Relaxed structures from a DFT study of the Ti adatom on Si/Ti-terminated C54 TiSi2(100)

They can include metastable forms and reference structures, such as a clean host or a free molecule. Learned potentials proposed many of the starting structures, and made any amorphous part.

A slab (Si64Ti33), relaxed in r2SCAN with the first 36 atoms held:
97
Lattice="11.8455 0 0 0.4161 11.8382 0 0 0 23" pbc="T T F"
Si 2.033 0.962 6.5
Si 7.956 0.962 6.5
Ti 0.104 2.96 6.5
Ti 6.027 2.96 6.5
Si 4.098 4.957 6.5
Si 10.021 4.957 6.5
Si 2.241 6.881 6.5
Si 8.164 6.881 6.5
Ti 0.312 8.879 6.5
Ti 6.235 8.879 6.5
Si 4.306 10.876 6.5
Si 10.229 10.876 6.5
Ti 0 0 7.695
Ti 5.923 0 7.695
Si 3.994 1.998 7.695
Si 9.917 1.998 7.695
Si 2.137 3.921 7.695
Si 8.06 3.921 7.695
Ti 0.208 5.919 7.695
Ti 6.131 5.919 7.695
Si 4.202 7.917 7.695
Si 10.125 7.917 7.695
Si 2.345 9.84 7.695
Si 8.268 9.84 7.695
Ti 2.961 0 8.889
Ti 8.884 0 8.889
Si 1.033 1.998 8.889
Si 6.955 1.998 8.889
Si 5.098 3.921 8.889
Si 11.021 3.921 8.889
Ti 3.169 5.919 8.889
Ti 9.092 5.919 8.889
Si 1.241 7.917 8.889
Si 7.163 7.917 8.889
Si 5.306 9.84 8.889
Si 11.229 9.84 8.889
Si 5.016 0.973 10.063
Si 10.937 0.981 10.07
Ti 3.066 2.963 10.062
Ti 8.995 2.953 10.077
Si 1.123 4.938 10.058
Si 7.047 4.941 10.058
Si 5.215 6.9 10.058
Si 11.137 6.897 10.058
Ti 3.273 8.875 10.062
Ti 9.189 8.886 10.077
Si 1.323 10.865 10.063
Si 7.247 10.858 10.07
Si 7.952 0.92 11.294
Si 1.999 0.963 11.281
Ti 6.035 2.955 11.323
Ti 11.939 2.987 11.315
Si 4.117 4.987 11.264
Si 10.012 4.981 11.275
Si 2.222 6.852 11.265
Si 8.173 6.857 11.275
Ti 6.246 8.851 11.315
Ti 12.149 8.883 11.324
Si 4.34 10.876 11.281
Si 10.232 10.918 11.294
Si 2.297 3.88 12.39
Si 8.121 3.89 12.438
Si 10.064 7.948 12.439
Si 4.042 7.958 12.39
Si 3.999 1.983 12.457
Si 9.909 2.013 12.478
Ti 6.141 5.931 12.496
Ti 12.043 5.907 12.496
Si 8.275 9.825 12.479
Si 2.341 9.855 12.457
Ti 0.001 0.04 12.586
Ti 6.338 11.799 12.585
Ti 2.961 0 13.535
Si 4.949 3.985 13.65
Si 1.387 7.854 13.65
Ti 8.886 0 13.66
Si 10.832 3.99 13.731
Ti 3.169 5.92 13.694
Ti 9.092 5.919 13.658
Si 7.352 7.848 13.731
Si 6.981 1.911 13.759
Si 11.204 9.923 13.758
Si 1.187 4.346 14.428
Si 5.152 7.491 14.429
Si 7.077 4.592 14.57
Si 11.106 7.245 14.573
Si 10.712 1.303 14.737
Si 7.473 10.54 14.737
Ti 3.052 2.801 14.771
Ti 9.27 8.862 14.85
Ti 3.286 9.034 14.773
Si 4.921 1.145 14.902
Si 1.123 1.237 14.918
Ti 8.913 2.977 14.85
Si 5.216 10.596 14.909
Si 1.419 10.69 14.901
Ti 3.379 11.833 16.144

A slab (Si64Ti33), relaxed in r2SCAN with the first 36 atoms held:
97
Lattice="11.8455 0 0 0.4161 11.8382 0 0 0 23" pbc="T T F"
Si 2.033 0.962 6.5
Si 7.956 0.962 6.5
Ti 0.104 2.96 6.5
Ti 6.027 2.96 6.5
Si 4.098 4.957 6.5
Si 10.021 4.957 6.5
Si 2.241 6.881 6.5
Si 8.164 6.881 6.5
Ti 0.312 8.879 6.5
Ti 6.235 8.879 6.5
Si 4.306 10.876 6.5
Si 10.229 10.876 6.5
Ti 0 0 7.695
Ti 5.923 0 7.695
Si 3.994 1.998 7.695
Si 9.917 1.998 7.695
Si 2.137 3.921 7.695
Si 8.06 3.921 7.695
Ti 0.208 5.919 7.695
Ti 6.131 5.919 7.695
Si 4.202 7.917 7.695
Si 10.125 7.917 7.695
Si 2.345 9.84 7.695
Si 8.268 9.84 7.695
Ti 2.961 0 8.889
Ti 8.884 0 8.889
Si 1.033 1.998 8.889
Si 6.955 1.998 8.889
Si 5.098 3.921 8.889
Si 11.021 3.921 8.889
Ti 3.169 5.919 8.889
Ti 9.092 5.919 8.889
Si 1.241 7.917 8.889
Si 7.163 7.917 8.889
Si 5.306 9.84 8.889
Si 11.229 9.84 8.889
Si 11.114 6.868 10.044
Si 1.35 10.902 10.041
Si 5.017 0.97 10.081
Si 10.926 0.97 10.071
Ti 8.988 2.949 10.08
Ti 3.075 2.96 10.082
Si 1.129 4.93 10.057
Si 7.046 4.949 10.076
Si 5.216 6.901 10.077
Ti 3.273 8.898 10.06
Ti 9.188 8.866 10.063
Si 7.255 10.855 10.087
Ti 12.145 8.875 11.124
Si 2.02 0.942 11.269
Si 7.941 0.942 11.341
Ti 0.109 2.966 11.335
Ti 6.022 2.974 11.332
Si 4.11 4.988 11.284
Si 10.053 4.993 11.299
Si 2.167 6.887 11.28
Si 8.19 6.874 11.297
Si 10.284 10.833 11.302
Si 4.303 10.883 11.326
Ti 6.241 8.866 11.371
Si 8.235 3.861 12.396
Si 3.973 7.974 12.351
Si 2.307 9.841 12.416
Si 4.003 1.98 12.502
Si 9.911 1.96 12.493
Si 2.181 3.931 12.462
Ti 6.147 5.941 12.533
Si 10.139 7.968 12.459
Si 8.3 9.862 12.482
Ti 0.418 11.788 12.532
Ti 6.33 11.817 12.537
Ti 0.219 5.978 12.58
Si 1.118 1.925 13.641
Ti 2.878 0.008 13.658
Si 4.896 3.994 13.683
Si 10.897 4.062 13.717
Ti 9.033 5.9 13.711
Ti 3.179 5.958 13.696
Si 7.439 7.913 13.732
Ti 0.321 8.885 13.686
Ti 9.425 11.766 13.722
Si 5.146 10.295 14.323
Si 7.082 4.282 14.425
Si 5.143 7.675 14.351
Si 7.06 1.334 14.498
Si 1.191 4.586 14.735
Ti 2.973 8.91 14.749
Si 4.811 1.098 14.81
Si 10.998 1.257 14.838
Ti 9.032 2.848 14.804
Ti 3.034 2.913 14.828
Ti 9.48 9.01 14.835
Si 7.424 10.608 14.815
Si 10.883 6.845 15.075
Si 1.336 6.955 15.105
Si 11.412 10.795 15.105
Si 11.879 8.743 16.348

A slab (Si64Ti33), relaxed in r2SCAN with the first 36 atoms held:
97
Lattice="11.8455 0 0 0.4161 11.8382 0 0 0 23" pbc="T T F"
Si 2.033 0.962 6.5
Si 7.956 0.962 6.5
Ti 0.104 2.96 6.5
Ti 6.027 2.96 6.5
Si 4.098 4.957 6.5
Si 10.021 4.957 6.5
Si 2.241 6.881 6.5
Si 8.164 6.881 6.5
Ti 0.312 8.879 6.5
Ti 6.235 8.879 6.5
Si 4.306 10.876 6.5
Si 10.229 10.876 6.5
Ti 0 0 7.695
Ti 5.923 0 7.695
Si 3.994 1.998 7.695
Si 9.917 1.998 7.695
Si 2.137 3.921 7.695
Si 8.06 3.921 7.695
Ti 0.208 5.919 7.695
Ti 6.131 5.919 7.695
Si 4.202 7.917 7.695
Si 10.125 7.917 7.695
Si 2.345 9.84 7.695
Si 8.268 9.84 7.695
Ti 2.961 0 8.889
Ti 8.884 0 8.889
Si 1.033 1.998 8.889
Si 6.955 1.998 8.889
Si 5.098 3.921 8.889
Si 11.021 3.921 8.889
Ti 3.169 5.919 8.889
Ti 9.092 5.919 8.889
Si 1.241 7.917 8.889
Si 7.163 7.917 8.889
Si 5.306 9.84 8.889
Si 11.229 9.84 8.889
Si 7.051 4.949 10.038
Si 5.216 6.884 10.043
Si 7.259 10.83 10.048
Si 5.003 0.98 10.06
Si 10.936 0.962 10.072
Ti 3.073 2.939 10.082
Ti 8.992 2.962 10.051
Si 1.123 4.927 10.091
Si 11.146 6.896 10.072
Ti 3.28 8.865 10.069
Ti 9.209 8.872 10.071
Si 1.336 10.869 10.075
Si 2.055 0.936 11.3
Si 7.869 0.936 11.26
Ti 6.004 2.972 11.283
Si 4.08 4.969 11.265
Si 10.04 4.969 11.301
Si 2.214 6.878 11.33
Si 8.166 6.87 11.26
Ti 6.237 8.868 11.305
Ti 12.137 8.902 11.319
Si 4.342 10.898 11.293
Si 10.213 10.898 11.29
Ti 11.936 2.936 11.373
Si 9.667 2.005 12.317
Si 8.083 3.973 12.361
Ti 6.134 5.893 12.428
Si 2.53 9.738 12.382
Si 4.035 1.973 12.536
Si 2.148 3.897 12.493
Si 4.216 7.846 12.466
Si 10.124 7.897 12.48
Si 8.276 9.826 12.48
Ti 0.416 11.802 12.522
Ti 5.922 0.023 12.594
Ti 0.216 5.903 12.557
Ti 8.901 0 13.674
Si 1.242 1.908 13.669
Si 5.078 3.991 13.69
Ti 3.199 5.873 13.668
Ti 9.018 5.92 13.663
Si 7.173 7.839 13.654
Si 5.219 9.902 13.701
Si 11.032 9.861 13.721
Ti 3.34 11.779 13.685
Si 10.878 4.256 14.132
Si 10.824 1.713 14.342
Si 1.409 10.127 14.412
Ti 8.634 2.991 14.646
Si 1.349 7.159 14.742
Si 5.303 6.824 14.806
Si 10.937 7.084 14.769
Ti 3.36 8.666 14.796
Ti 9.11 8.808 14.826
Si 7.313 10.538 14.763
Ti 3.143 2.959 14.858
Si 1.25 4.702 14.867
Si 6.955 5.029 14.932
Si 4.72 1 15.017
Si 7.056 1.072 15.085
Ti 5.807 3.065 15.957

A slab (Si64Ti33), relaxed in r2SCAN with the first 36 atoms held:
97
Lattice="11.8455 0 0 0.4161 11.8382 0 0 0 23" pbc="T T F"
Si 2.033 0.962 6.5
Si 7.956 0.962 6.5
Ti 0.104 2.96 6.5
Ti 6.027 2.96 6.5
Si 4.098 4.957 6.5
Si 10.021 4.957 6.5
Si 2.241 6.881 6.5
Si 8.164 6.881 6.5
Ti 0.312 8.879 6.5
Ti 6.235 8.879 6.5
Si 4.306 10.876 6.5
Si 10.229 10.876 6.5
Ti 0 0 7.695
Ti 5.923 0 7.695
Si 3.994 1.998 7.695
Si 9.917 1.998 7.695
Si 2.137 3.921 7.695
Si 8.06 3.921 7.695
Ti 0.208 5.919 7.695
Ti 6.131 5.919 7.695
Si 4.202 7.917 7.695
Si 10.125 7.917 7.695
Si 2.345 9.84 7.695
Si 8.268 9.84 7.695
Ti 2.961 0 8.889
Ti 8.884 0 8.889
Si 1.033 1.998 8.889
Si 6.955 1.998 8.889
Si 5.098 3.921 8.889
Si 11.021 3.921 8.889
Ti 3.169 5.919 8.889
Ti 9.092 5.919 8.889
Si 1.241 7.917 8.889
Si 7.163 7.917 8.889
Si 5.306 9.84 8.889
Si 11.229 9.84 8.889
Si 10.923 0.989 10.028
Si 1.127 4.934 10.043
Si 1.329 10.893 10.038
Si 5.016 0.975 10.087
Ti 8.975 2.947 10.07
Ti 3.082 2.987 10.066
Si 7.036 4.954 10.081
Si 5.216 6.924 10.098
Si 11.125 6.865 10.05
Ti 3.255 8.912 10.1
Ti 9.197 8.856 10.078
Si 7.251 10.842 10.087
Si 2.079 0.979 11.248
Ti 0.337 8.836 11.215
Si 7.959 0.905 11.272
Ti 0.117 2.933 11.311
Si 4.109 4.99 11.304
Si 10.023 4.953 11.266
Si 2.243 6.84 11.255
Si 8.18 6.865 11.331
Si 4.269 10.918 11.33
Si 10.314 10.886 11.284
Ti 6.032 2.96 11.355
Ti 6.23 8.899 11.438
Ti 0.043 0.153 12.355
Si 9.872 1.968 12.444
Si 3.906 2.071 12.444
Si 8.157 3.883 12.416
Ti 0.217 5.867 12.436
Si 8.533 9.753 12.394
Si 2.146 3.95 12.467
Si 10.212 7.864 12.522
Si 4.053 7.997 12.458
Si 2.241 9.93 12.532
Ti 6.134 5.936 12.575
Ti 6.321 11.837 12.558
Si 10.976 3.977 13.621
Si 1.222 7.775 13.623
Ti 11.528 9.94 13.637
Ti 2.886 0.1 13.68
Si 1.026 2.019 13.744
Ti 3.129 5.941 13.67
Ti 9.11 5.881 13.698
Ti 9.288 11.781 13.697
Si 7.11 1.893 13.77
Si 4.965 4.021 13.791
Si 4.999 9.971 13.836
Si 7.33 7.708 13.962
Si 7.329 10.135 14.401
Si 4.861 1.453 14.606
Si 7.209 4.389 14.603
Si 5.004 7.421 14.623
Si 11.015 0.761 14.844
Ti 9.19 2.791 14.807
Ti 2.948 3.083 14.842
Si 0.993 4.844 14.875
Ti 9.492 8.743 14.911
Ti 2.954 8.92 14.865
Si 11.216 6.599 15.042
Si 0.426 8.679 15.82
Si 10.778 10.669 16.018

A slab (Si64Ti33), relaxed in r2SCAN with the first 36 atoms held:
97
Lattice="11.8455 0 0 0.4161 11.8382 0 0 0 23" pbc="T T F"
Si 2.033 0.962 6.5
Si 7.956 0.962 6.5
Ti 0.104 2.96 6.5
Ti 6.027 2.96 6.5
Si 4.098 4.957 6.5
Si 10.021 4.957 6.5
Si 2.241 6.881 6.5
Si 8.164 6.881 6.5
Ti 0.312 8.879 6.5
Ti 6.235 8.879 6.5
Si 4.306 10.876 6.5
Si 10.229 10.876 6.5
Ti 0 0 7.695
Ti 5.923 0 7.695
Si 3.994 1.998 7.695
Si 9.917 1.998 7.695
Si 2.137 3.921 7.695
Si 8.06 3.921 7.695
Ti 0.208 5.919 7.695
Ti 6.131 5.919 7.695
Si 4.202 7.917 7.695
Si 10.125 7.917 7.695
Si 2.345 9.84 7.695
Si 8.268 9.84 7.695
Ti 2.961 0 8.889
Ti 8.884 0 8.889
Si 1.033 1.998 8.889
Si 6.955 1.998 8.889
Si 5.098 3.921 8.889
Si 11.021 3.921 8.889
Ti 3.169 5.919 8.889
Ti 9.092 5.919 8.889
Si 1.241 7.917 8.889
Si 7.163 7.917 8.889
Si 5.306 9.84 8.889
Si 11.229 9.84 8.889
Si 10.929 0.956 10.038
Si 1.128 4.935 10.043
Si 5.01 0.974 10.074
Ti 8.978 2.938 10.055
Ti 3.07 2.977 10.061
Si 7.036 4.951 10.07
Si 5.217 6.92 10.078
Si 11.15 6.9 10.06
Ti 3.265 8.908 10.082
Ti 9.202 8.859 10.094
Si 7.259 10.83 10.079
Si 1.332 10.867 10.053
Si 4.121 4.999 11.25
Si 10.024 4.992 11.219
Si 7.928 0.92 11.258
Si 2.023 0.957 11.265
Ti 0.116 2.932 11.251
Ti 6.029 2.959 11.329
Si 2.219 6.839 11.276
Si 8.19 6.849 11.318
Ti 0.319 8.873 11.326
Si 4.31 10.913 11.326
Si 10.244 10.878 11.295
Ti 6.249 8.873 11.402
Si 9.886 1.873 12.366
Si 3.901 2.044 12.4
Si 8.147 3.895 12.395
Si 2.184 3.964 12.431
Si 3.974 8.049 12.384
Ti 11.839 0.063 12.453
Ti 0.228 5.837 12.545
Ti 6.143 5.941 12.537
Si 10.165 7.856 12.521
Si 8.382 9.789 12.484
Si 2.323 9.952 12.479
Ti 5.933 0.003 12.555
Si 10.782 3.82 13.291
Ti 3.307 5.98 13.631
Ti 2.903 0.099 13.683
Si 7.065 1.914 13.745
Si 4.979 3.967 13.681
Ti 9.139 5.829 13.722
Si 11.319 9.912 13.693
Ti 9.363 11.822 13.719
Si 0.969 2.052 13.793
Si 1.201 7.754 13.81
Si 7.437 7.807 13.788
Si 5.166 10.19 14.076
Si 5.147 7.672 14.41
Si 4.822 1.512 14.607
Si 7.159 4.456 14.583
Si 7.46 10.41 14.666
Ti 9.072 2.833 14.812
Ti 2.882 3.2 14.779
Ti 9.431 8.804 14.846
Ti 3.042 9.079 14.79
Si 1.127 11.222 14.927
Si 11.182 6.65 15.019
Si 1.46 5.459 15.134
Si 10.969 1.196 15.176
Ti 11.44 3.943 15.555

A slab (Si64Ti33), relaxed in r2SCAN with the first 36 atoms held:
97
Lattice="11.8455 0 0 0.4161 11.8382 0 0 0 23" pbc="T T F"
Si 2.033 0.962 6.5
Si 7.956 0.962 6.5
Ti 0.104 2.96 6.5
Ti 6.027 2.96 6.5
Si 4.098 4.957 6.5
Si 10.021 4.957 6.5
Si 2.241 6.881 6.5
Si 8.164 6.881 6.5
Ti 0.312 8.879 6.5
Ti 6.235 8.879 6.5
Si 4.306 10.876 6.5
Si 10.229 10.876 6.5
Ti 0 0 7.695
Ti 5.923 0 7.695
Si 3.994 1.998 7.695
Si 9.917 1.998 7.695
Si 2.137 3.921 7.695
Si 8.06 3.921 7.695
Ti 0.208 5.919 7.695
Ti 6.131 5.919 7.695
Si 4.202 7.917 7.695
Si 10.125 7.917 7.695
Si 2.345 9.84 7.695
Si 8.268 9.84 7.695
Ti 2.961 0 8.889
Ti 8.884 0 8.889
Si 1.033 1.998 8.889
Si 6.955 1.998 8.889
Si 5.098 3.921 8.889
Si 11.021 3.921 8.889
Ti 3.169 5.919 8.889
Ti 9.092 5.919 8.889
Si 1.241 7.917 8.889
Si 7.163 7.917 8.889
Si 5.306 9.84 8.889
Si 11.229 9.84 8.889
Si 10.925 0.978 10.048
Si 11.139 6.884 10.047
Si 1.335 10.847 10.035
Si 5.008 0.977 10.077
Ti 8.987 2.948 10.076
Ti 3.062 2.98 10.077
Si 7.046 4.934 10.096
Si 1.13 4.952 10.052
Si 5.219 6.897 10.084
Ti 3.283 8.883 10.074
Ti 9.198 8.859 10.066
Si 7.258 10.865 10.076
Si 2.006 0.921 11.247
Si 7.973 0.943 11.294
Ti 11.946 2.956 11.29
Si 4.106 4.976 11.326
Si 10.022 4.961 11.275
Si 2.243 6.875 11.268
Si 8.143 6.877 11.34
Ti 0.315 8.884 11.283
Ti 6.222 8.902 11.33
Si 4.3 10.896 11.285
Si 10.227 10.896 11.267
Ti 6.032 2.95 11.374
Si 3.811 2.032 12.354
Ti 0.223 5.907 12.445
Si 8.46 9.735 12.391
Ti 12.248 11.824 12.447
Si 9.947 1.974 12.496
Si 2.114 3.942 12.475
Si 8.092 3.902 12.507
Si 4.167 7.937 12.459
Si 10.153 7.858 12.465
Si 2.325 9.883 12.478
Ti 6.336 11.824 12.521
Ti 6.14 5.924 12.583
Si 1.269 7.883 13.61
Ti 2.985 0.037 13.662
Si 1.008 1.886 13.735
Si 7.196 1.9 13.679
Si 11.072 3.978 13.741
Ti 3.129 5.932 13.68
Ti 9.161 5.874 13.672
Si 5.11 9.887 13.743
Si 11.215 9.882 13.705
Ti 9.311 11.793 13.667
Si 5.016 4.21 14.072
Si 4.939 1.673 14.418
Si 7.356 10.17 14.413
Si 5.019 7.311 14.711
Ti 9.158 2.882 14.843
Ti 2.876 3.079 14.812
Si 7.247 4.649 14.842
Si 11.273 6.869 14.806
Si 7.299 7.138 14.79
Ti 9.302 8.682 14.788
Ti 3.099 8.97 14.83
Si 1.286 10.942 14.835
Si 10.939 0.841 14.94
Si 1.069 5.051 14.986
Ti 0.124 2.913 15.908

A slab (Si64Ti33), relaxed in r2SCAN with the first 36 atoms held:
97
Lattice="11.8455 0 0 0.4161 11.8382 0 0 0 23" pbc="T T F"
Si 2.033 0.962 6.5
Si 7.956 0.962 6.5
Ti 0.104 2.96 6.5
Ti 6.027 2.96 6.5
Si 4.098 4.957 6.5
Si 10.021 4.957 6.5
Si 2.241 6.881 6.5
Si 8.164 6.881 6.5
Ti 0.312 8.879 6.5
Ti 6.235 8.879 6.5
Si 4.306 10.876 6.5
Si 10.229 10.876 6.5
Ti 0 0 7.695
Ti 5.923 0 7.695
Si 3.994 1.998 7.695
Si 9.917 1.998 7.695
Si 2.137 3.921 7.695
Si 8.06 3.921 7.695
Ti 0.208 5.919 7.695
Ti 6.131 5.919 7.695
Si 4.202 7.917 7.695
Si 10.125 7.917 7.695
Si 2.345 9.84 7.695
Si 8.268 9.84 7.695
Ti 2.961 0 8.889
Ti 8.884 0 8.889
Si 1.033 1.998 8.889
Si 6.955 1.998 8.889
Si 5.098 3.921 8.889
Si 11.021 3.921 8.889
Ti 3.169 5.919 8.889
Ti 9.092 5.919 8.889
Si 1.241 7.917 8.889
Si 7.163 7.917 8.889
Si 5.306 9.84 8.889
Si 11.229 9.84 8.889
Si 5.219 6.886 10.037
Si 5.022 0.984 10.07
Si 10.931 0.986 10.065
Ti 3.079 2.952 10.093
Ti 8.989 2.957 10.085
Si 1.129 4.923 10.06
Si 7.05 4.93 10.069
Si 11.136 6.895 10.066
Ti 3.257 8.869 10.052
Ti 9.192 8.875 10.069
Si 1.316 10.882 10.058
Si 7.258 10.87 10.066
Si 2.177 6.861 11.246
Si 4.3 10.915 11.208
Si 2.062 0.937 11.323
Si 7.97 0.926 11.313
Ti 6.042 2.947 11.349
Ti 0.122 2.964 11.347
Si 4.138 4.974 11.287
Si 10.024 4.986 11.294
Si 8.145 6.852 11.284
Ti 6.233 8.848 11.264
Ti 12.15 8.88 11.308
Si 10.232 10.892 11.255
Si 4.148 7.779 12.329
Ti 11.837 0.026 12.448
Si 2.286 3.878 12.422
Si 8.166 3.889 12.436
Si 10.017 7.973 12.418
Si 2.351 9.886 12.411
Si 4.029 1.947 12.536
Si 9.927 2.01 12.498
Ti 12.047 5.904 12.541
Si 8.285 9.858 12.451
Ti 6.337 11.784 12.549
Ti 6.138 5.95 12.591
Si 5.023 9.729 13.282
Si 1.327 7.861 13.626
Ti 9.434 11.82 13.636
Si 4.965 4.001 13.705
Ti 3.164 5.925 13.716
Ti 9.021 5.964 13.686
Si 11.28 9.859 13.745
Ti 3.443 11.768 13.71
Si 10.835 4.041 13.756
Si 7.132 7.999 13.818
Si 1.166 1.77 13.88
Si 7.021 1.792 13.863
Si 1.233 4.372 14.526
Si 7.143 4.387 14.591
Si 10.97 7.404 14.581
Ti 9.064 2.795 14.85
Si 4.992 7.494 14.799
Ti 3.068 9.098 14.831
Ti 9.089 9.116 14.789
Si 11.043 1.04 14.938
Ti 3.182 2.826 14.861
Si 1.228 11.089 14.927
Si 5.05 0.84 15.022
Si 7.543 11.319 15.096
Ti 5.531 10.05 15.561

A slab (Si64Ti33), relaxed in r2SCAN with the first 36 atoms held:
97
Lattice="11.8455 0 0 0.4161 11.8382 0 0 0 23" pbc="T T F"
Si 2.033 0.962 6.5
Si 7.956 0.962 6.5
Ti 0.104 2.96 6.5
Ti 6.027 2.96 6.5
Si 4.098 4.957 6.5
Si 10.021 4.957 6.5
Si 2.241 6.881 6.5
Si 8.164 6.881 6.5
Ti 0.312 8.879 6.5
Ti 6.235 8.879 6.5
Si 4.306 10.876 6.5
Si 10.229 10.876 6.5
Ti 0 0 7.695
Ti 5.923 0 7.695
Si 3.994 1.998 7.695
Si 9.917 1.998 7.695
Si 2.137 3.921 7.695
Si 8.06 3.921 7.695
Ti 0.208 5.919 7.695
Ti 6.131 5.919 7.695
Si 4.202 7.917 7.695
Si 10.125 7.917 7.695
Si 2.345 9.84 7.695
Si 8.268 9.84 7.695
Ti 2.961 0 8.889
Ti 8.884 0 8.889
Si 1.033 1.998 8.889
Si 6.955 1.998 8.889
Si 5.098 3.921 8.889
Si 11.021 3.921 8.889
Ti 3.169 5.919 8.889
Ti 9.092 5.919 8.889
Si 1.241 7.917 8.889
Si 7.163 7.917 8.889
Si 5.306 9.84 8.889
Si 11.229 9.84 8.889
Si 5.214 6.875 10.038
Si 7.259 10.854 10.043
Si 5.019 0.98 10.06
Si 10.932 1 10.078
Ti 3.071 2.94 10.094
Ti 8.979 2.989 10.082
Si 1.129 4.911 10.079
Si 7.046 4.947 10.053
Si 11.141 6.893 10.075
Ti 3.263 8.857 10.055
Ti 9.201 8.896 10.061
Si 1.321 10.87 10.07
Si 4.309 10.911 11.219
Si 2.059 0.929 11.318
Si 7.934 0.92 11.276
Ti 6.033 2.954 11.326
Si 4.114 4.959 11.295
Si 10.025 4.994 11.326
Si 2.213 6.839 11.258
Si 8.154 6.875 11.265
Ti 0.314 8.878 11.329
Ti 6.247 8.851 11.251
Si 10.251 10.918 11.25
Ti 0.118 2.954 11.402
Si 9.69 2.13 12.384
Si 4.171 7.792 12.366
Si 10.033 7.963 12.401
Si 2.432 9.814 12.395
Si 8.314 9.883 12.432
Ti 0.012 0.021 12.537
Si 4.034 1.937 12.521
Si 2.251 3.869 12.483
Si 8.038 4.032 12.478
Ti 6.125 5.982 12.453
Ti 6.358 11.756 12.544
Ti 0.218 5.922 12.555
Si 5.068 9.739 13.291
Ti 9.022 0.061 13.631
Si 5.188 3.993 13.693
Ti 3.232 5.903 13.719
Ti 9.034 6.018 13.682
Si 1.351 7.833 13.744
Si 11.11 9.886 13.682
Ti 3.424 11.748 13.722
Si 6.915 1.834 13.811
Si 1.306 1.888 13.789
Si 7.101 7.973 13.792
Si 10.881 4.269 14.075
Si 10.862 1.752 14.411
Si 10.953 7.429 14.607
Si 1.444 10.375 14.583
Si 1.329 4.489 14.665
Ti 3.301 2.884 14.846
Ti 8.756 3.16 14.79
Ti 3.357 8.751 14.812
Ti 9.014 9.117 14.78
Si 6.841 5.302 14.927
Si 5.051 0.73 15.02
Si 7.589 11.376 15.131
Si 5.255 7.114 15.175
Ti 5.723 9.863 15.556

A slab (Si64Ti33), relaxed in r2SCAN with the first 36 atoms held:
97
Lattice="11.8455 0 0 0.4161 11.8382 0 0 0 23" pbc="T T F"
Si 2.033 0.962 6.5
Si 7.956 0.962 6.5
Ti 0.104 2.96 6.5
Ti 6.027 2.96 6.5
Si 4.098 4.957 6.5
Si 10.021 4.957 6.5
Si 2.241 6.881 6.5
Si 8.164 6.881 6.5
Ti 0.312 8.879 6.5
Ti 6.235 8.879 6.5
Si 4.306 10.876 6.5
Si 10.229 10.876 6.5
Ti 0 0 7.695
Ti 5.923 0 7.695
Si 3.994 1.998 7.695
Si 9.917 1.998 7.695
Si 2.137 3.921 7.695
Si 8.06 3.921 7.695
Ti 0.208 5.919 7.695
Ti 6.131 5.919 7.695
Si 4.202 7.917 7.695
Si 10.125 7.917 7.695
Si 2.345 9.84 7.695
Si 8.268 9.84 7.695
Ti 2.961 0 8.889
Ti 8.884 0 8.889
Si 1.033 1.998 8.889
Si 6.955 1.998 8.889
Si 5.098 3.921 8.889
Si 11.021 3.921 8.889
Ti 3.169 5.919 8.889
Ti 9.092 5.919 8.889
Si 1.241 7.917 8.889
Si 7.163 7.917 8.889
Si 5.306 9.84 8.889
Si 11.229 9.84 8.889
Si 7.053 4.932 10.043
Si 5.218 6.896 10.04
Si 5.012 0.969 10.064
Si 10.93 0.973 10.093
Ti 3.064 2.95 10.069
Ti 8.996 2.956 10.078
Si 1.122 4.951 10.068
Si 11.131 6.891 10.07
Ti 3.267 8.875 10.066
Ti 9.192 8.899 10.069
Si 1.331 10.861 10.088
Si 7.25 10.881 10.068
Si 2.009 0.948 11.341
Si 7.958 0.955 11.296
Ti 6.034 2.978 11.303
Ti 11.94 2.98 11.322
Si 4.104 4.992 11.268
Si 10.006 4.969 11.278
Si 2.233 6.872 11.268
Si 8.161 6.854 11.264
Ti 0.317 8.862 11.322
Ti 6.248 8.859 11.295
Si 4.308 10.875 11.269
Si 10.26 10.881 11.342
Si 2.313 3.869 12.383
Ti 6.138 5.915 12.433
Si 4.213 7.863 12.443
Si 9.935 7.986 12.377
Ti 5.904 0.021 12.493
Si 3.995 2.009 12.472
Si 9.93 1.995 12.522
Si 8.037 3.958 12.5
Ti 12.044 5.925 12.497
Si 2.342 9.832 12.508
Si 8.25 9.876 12.497
Ti 0.416 11.831 12.612
Ti 3.026 0.006 13.634
Si 7.081 1.931 13.646
Si 5.321 9.768 13.551
Si 10.817 3.987 13.667
Ti 3.129 5.912 13.656
Ti 9.13 5.943 13.656
Si 1.436 7.87 13.65
Ti 9.288 11.831 13.697
Si 5.052 4.08 13.797
Si 7.193 7.773 13.801
Si 1.165 4.298 14.398
Si 11.083 7.594 14.399
Si 1.15 1.304 14.71
Si 5.082 1.268 14.739
Si 11.178 10.517 14.721
Ti 3.105 2.868 14.784
Ti 8.88 3.063 14.834
Ti 3.438 8.732 14.806
Ti 9.135 9.023 14.781
Si 10.713 1.244 14.895
Si 7.032 5.043 14.881
Si 5.263 6.69 14.901
Si 1.645 10.567 14.922
Si 7.227 10.857 14.88
Ti 4.877 10.943 15.689
